{"compound": "Ni2CuSn", "space_group": "P4/mmm", "system": "V_Ni^{0}, 32-atom cell, from the pure elements", "method": "PET-OMat-S (machine-learned potential)", "formation energy [eV]": 0.7}
{"compound": "RuPdGa2", "space_group": "Fm-3m", "system": "Ga_Ru^{0}, 32-atom cell, from the pure elements", "method": "PET-OMat-S (machine-learned potential)", "formation energy [eV]": 1.2}
{"compound": "Mo4Al3", "space_group": "I4/mmm", "system": "V_Al^{0} (next to 4 Al and 10 Mo), 35-atom cell, Al-rich", "method": "HSE", "remark": "doubtful: it includes the strain energy of another functional's geometry", "formation energy [eV]": 3.6}
{"compound": "HfNbTi2O8", "space_group": "Pmm2", "system": "V_O^{0} (site 6 of 8), 24-atom cell, from the pure elements", "method": "r²SCAN", "formation energy [eV]": 6.1}
{"compound": "TiMo6Co", "space_group": "C2/m", "system": "V_Mo^{0} (next to 3 Co, 10 Mo and 1 Ti), 24-atom cell, from the pure elements", "method": "r²SCAN", "formation energy [eV]": 2.7}
{"compound": "La2Rh4AlGe3", "space_group": "P-4m2", "system": "Al_i^{0}, 30-atom cell, from the pure elements", "method": "r²SCAN", "formation energy [eV]": 1.7}
{"compound": "In3Al3N4P2", "space_group": "P1", "system": "neutral N vacancy (next to 1 Al), 24-atom cell, from the pure elements", "method": "r²SCAN", "formation energy [eV]": 2.6}
{"compound": "Al3P2As", "space_group": "P-4m2", "system": "V_Al^{0} (site 1 of 4), 48-atom cell, from the pure elements", "method": "LDA", "remark": "doubtful: it includes the strain energy of another functional's geometry", "formation energy [eV]": 5.1}
{"compound": "Ag5CuSn2", "space_group": "Fmm2", "system": "neutral Ag vacancy (site 2 of 5), 32-atom cell, from the pure elements", "method": "r²SCAN+SOC", "remark": "doubtful: it includes the strain energy of another functional's geometry", "formation energy [eV]": 0.4}
{"compound": "Ti3HfCN3", "space_group": "Amm2", "system": "V_N^{0} (next to 1 Hf and 5 Ti), 32-atom cell, from the pure elements", "method": "PET-MAD-S 1.6 (machine-learned potential)", "formation energy [eV]": 3.0}
{"compound": "Zr4N3", "space_group": "C2/m", "system": "H_i^{0}, 42-atom cell, Zr-rich", "method": "LDA", "remark": "doubtful: it includes the strain energy of another functional's geometry", "formation energy [eV]": -0.9}
{"compound": "Pd5Cu3", "space_group": "Cmmm", "system": "V_Pd^{0} (site 3 of 3), 32-atom cell, Pd-rich", "method": "LDA", "remark": "doubtful: it includes the strain energy of another functional's geometry", "formation energy [eV]": 2.0}
{"compound": "InGaAl2P4", "space_group": "I-42m", "system": "V_P^{0}, 40-atom cell, from the pure elements", "method": "r²SCAN+D4", "remark": "doubtful: it includes the strain energy of another functional's geometry", "formation energy [eV]": 4.1}
{"compound": "La3ScSn12", "space_group": "P4/mmm", "system": "N_i^{0}, 32-atom cell, from the pure elements", "method": "AM05", "remark": "doubtful: it includes the strain energy of another functional's geometry", "formation energy [eV]": 0.0}
{"compound": "V5Ga3", "space_group": "I-4m2", "system": "H_i^{0}, 32-atom cell, V-rich", "method": "GGA-PBEsol", "remark": "doubtful: the cell's symmetry or starting geometry may have kept it from a lower structure", "formation energy [eV]": 0.2}
{"compound": "Mg2CdZnS4", "space_group": "P3m1", "system": "Mg_i^{0}, 48-atom cell, from the pure elements", "method": "PET-OMat-S (machine-learned potential)", "formation energy [eV]": 1.1}